DFT results

Task: estimate the r2SCAN+rVV10 result for the reaction O-H* + O-Co(iPr-amd)* → (O)2Co* + HiPr-amd (later ligand exchange; following O-H* + Co(iPr-amd)2 → O-Co(iPr-amd)* + HiPr-amd; the grafted Co is bonded to one O of the surface; iPr-amd = N,N'-diisopropylacetamidinato) on amorphous SiO2 with 4.1 OH per nm² (1.45 nm² cell) (remark: this method missed its lab check on barriers; a spin crossing wasn't calculated; may be largely strain; one patch of a glass that a learned potential made; the reference surface isn't in its lowest form).
Answer: activation barrier (from the start of the path) 0.03 eV, reverse barrier (from the adsorbed products) 0.76 eV and overall barrier (largest rise from any state to a later one, desorption included) 2.31 eV

Q: What does HSE06-D3(BJ)//r2SCAN+rVV10 give for the etch step (*Si)(*SiH)2SiBr + H2O(g) → (*Si)(*SiH)SiBr(OH) + *SiH2 (H2O breaking the Si-Si chain bond) on Si(110), with one H on each top Si atom (1.25 nm² cell) (remark: r2SCAN+rVV10 missed its lab check on barriers)?
A: The activation barrier (from the adsorbed state) is 2.65 eV, the transition-state energy (relative to the separated reactants) is 2.48 eV and the reverse barrier is 1.72 eV.

Q: What does rev-vdW-DF2//r2SCAN+rVV10 give for the etch step (*Ge)2GeBr2 + HCl(g) → (*Ge)GeBr2Cl + *GeH (HCl breaking the Ge-Ge back bond; once the site has reacted with 1 Br2) on mono-Br-terminated Ge(111), one Br per top-layer Ge (A = 1.25 nm² per surface cell) (remark: r2SCAN+rVV10 missed its lab check on barriers; a barrierless path may exist; a higher saddle may lie on the way; an adsorbed atom starts beneath the surface; includes the strain of a crowded layer; other bonds change too; the path was followed in a higher electronic state; the saddle covers only a later part of the step)?
A: The activation barrier (from the start of the path) is 1.17 eV and the transition-state energy (relative to the separated reactants) is -0.79 eV.